DFT results

monoclinic VCdBr4 in C2/m
functional: rVV10
me*: 0.31 m_e

monoclinic ScMo5 in C2/m, +1.5% biaxial (001) strain at constant perpendicular cell length
functional: r2SCAN
calculated energy gap: 0.00 eV

trigonal Cs3RbNa2Sb2 in P3m1
functional: r2SCAN
calculated energy gap: 0.80 eV

W3Mo in Cmmm
functional: SevenNet-l3i5 (machine-learned potential)
remark: without LO-TO splitting
maximum zone-center phonon frequency (no LO-TO splitting): 219 cm⁻¹

hexagonal SrCaNI in P-6m2
functional: PBEsol
remark: doubtful
directionally averaged hole effective mass (harmonic mean): 4.723 m_e

monoclinic Cd2PCl2 in C2/m
functional: r2SCAN
remark: doubtful
directionally averaged hole effective mass (harmonic mean): 0.981 m_e

orthorhombic CaCrOSe in Pmn21, at the lattice parameters of CaCrOS
functional: HSE06
remark: doubtful
calculated energy gap: 1.16 eV

monoclinic MoAs2 in C2/m
functional: r2SCAN
distance from molybdenum to the closest atom in its first coordination shell: 2.578 Å
first-shell Mo bond distance (max.): 3.326 Å

monoclinic CaSbS2Br in C2/m
functional: r2SCAN+D3(BJ)
directionally averaged hole effective mass (harmonic mean): 2.727 m_e

rhombohedral CsRb2WO3F3 in R3
functional: r2SCAN
ε(0): 7.2

orthorhombic BaO2 in Immm
functional: MACE-MPA-0 (machine-learned potential)
lowest zone-center optical phonon frequency (negative if imaginary): 150.5 cm⁻¹

orthorhombic Mo2CoP in Amm2
functional: SevenNet-0 (machine-learned potential)
remark: doubtful: it relaxed to a cell whose proportions differ from the given one's by over 8%
E_f: -0.37 eV atom⁻¹